Simulation summary

DFT (r2SCAN) predicts that LuP3O9 in Cc has an elastic constant (C46) of 8.4 GPa.